Simulation summary

Formula; System; Theory; Remark; Result
perovskite SrZrO₃ with 1 Zr replaced by Sc and 1 O by F in a supercell of 8 formula units; minimum-energy configuration among those sampled, fully optimized, P1 symmetry, a ≤ b ≤ c in pseudocubic notation; r²SCAN+rVV10; "not checked against measurements; includes local shifts around the defects"; "average polar shift of Zr in the a direction 0.002 Å; average b-axis polar displacement of zirconium atoms 0.005 Å; mean Zr polar displacement ⟨u_c⟩ 0.022 Å"
perovskite SrZrO3 with 1 C for Zr in 8 formula units; stress-free, space group P1, pseudocubic axes a ≤ b ≤ c; PBEsol; "not checked against measurements; includes local shifts around the defects"; "average polar shift of Zr in the a direction 0.028 Å; average b-axis polar displacement of zirconium atoms 0.035 Å; mean Zr polar displacement ⟨u_c⟩ 0.054 Å; ionic polarization P_ion (nominal charges) 23.5 μC/cm²"
perovskite SrZrO3 with 1 La for Sr and 1 Li for Sr in 8 formula units; lowest arrangement found, stress-free, space group Pm, pseudocubic axes a ≤ b ≤ c; LDA; "not checked against measurements; includes local shifts around the defects"; "average polar shift of Zr in the a direction 0.028 Å; average b-axis polar displacement of zirconium atoms 0.000 Å; mean Zr polar displacement ⟨u_c⟩ 0.055 Å"